Sc2Te3 (P21/m), (010) surface, 10.1 Å film by HSE06 => electron affinity 4.2 eV
MgZn2S2Te (100) surface (Imm2), slab thickness = 6.0 Å by HSE06 => electron affinity 3.2 eV
ordered Mg0.5Cd0.5S0.5Se0.5 (010) surface (Pmc21), slab thickness = 14.4 Å by HSE06 => electron affinity 4.0 eV
Ga4NP2As (010) surface (Cm), slab thickness = 5.6 Å by LDA => electron affinity 5.0 eV
ordered W0.75Mo0.25STe, Se(S) defect (site 2 of 2) in a sheet, 1 of 12 replaced by r2SCAN => electron affinity 3.9 eV
ordered In0.8Ga0.2P0.8As0.2 (100) surface (Imm2), slab thickness = 4.1 Å by r2SCAN => electron affinity 3.9 eV
CdHg2Se2Te (100) surface (Cmc21), slab thickness = 19.8 Å by PBEsol => electron affinity 4.9 eV
Y2ScIn3Se6 (010) surface (C2/m), slab thickness = 18.0 Å by r²SCAN+rVV10 => electron affinity 3.0 eV
AlB3P2As2 (11-20) surface (P3m1), slab thickness = 5.1 Å by HSE06 => electron affinity 5.2 eV
Mg2TaN3 (C2/m), (010) surface, 9.2 Å film by r2SCAN => electron affinity 3.8 eV
Mg2MnCl6 (C2/m), 2D sheet, 2 layers thick by r2SCAN => electron affinity 3.8 eV
Ga6PAs5 (100) surface (C2), slab thickness = 6.0 Å by HSE06 => electron affinity 4.6 eV
silver sulphide (Ag2S) (P212121), (001) face, slab thickness = 3.5 Å by PBEsol+D3 => electron affinity 4.0 eV [experiment: Ag2S (P21/c): electron affinity = 3.66 eV]
Cd2ZnSeTe2 (100) surface (Cmc21), slab thickness = 13.2 Å by sX-LDA => electron affinity 4.1 eV
Ca4PbTe5 (I4/mmm), (110) surface, 9.5 Å film by HISS => electron affinity 3.0 eV
ordered Hg0.6Zn0.4Se0.4Te0.6 (010) surface (Cm), slab thickness = 6.5 Å by HSE06 => electron affinity 3.8 eV
ScAlO3 (P21/m), (010) surface, 9.7 Å film by PBEsol => electron affinity 1.8 eV
Ga2Te5 (Cmc21), sheet, 2 layers by HISS (remark: doubtful) => electron affinity 3.8 eV
ordered Sn0.75Ge0.25Se (010) surface (P2/c), slab thickness = 16.6 Å by PBEsol => electron affinity 4.1 eV
Ca2PbBr6, 2D sheet by GAM => electron affinity 3.4 eV
ordered In0.2Ga0.6Al0.2Sb (010) surface (Cm), slab thickness = 8.8 Å by r2SCAN => electron affinity 3.9 eV
RbNbS3 (Cmc21), (110) surface, 12.2 Å film by r2SCAN => electron affinity 4.3 eV
Cs2TeI4 (101) surface (I4/mmm), slab thickness = 12.9 Å by HSE06 => electron affinity 3.0 eV
Sr2ZnO3 (001) surface (C2/c), slab thickness = 17.7 Å by optB88-vdW => electron affinity 2.6 eV